Calculated properties

LAK ΔSCF on r2SCAN geometries predicts that a metal with a share of the trapped electrons at an O vacancy holding one H (charge -1; with two electrons trapped on metals) in low-density a-InGaZnO4 (ρ = 5.53 g/cm³) (remark: not checked against measurements; a learned potential made the glass; without the cell's charged background, about 0.2 eV higher per unit of positive charge; some sites may ionize in a larger cell; some sites include a lasting rearrangement of the glass; most sites are probably less stable than at charge +1) has a core-level Ga 2p binding-energy shift (relative to its element's mean in the defect-free film, mean over 5 sites where that is Ga) of -0.82 eV, a core-level Ga 2p binding-energy shift (relative to its element's mean in the defect-free film, lowest of 5 sites where that is Ga) of -1.25 eV and a core-level Ga 2p binding-energy shift (relative to its element's mean in the defect-free film, highest of 5 sites where that is Ga) of -0.38 eV.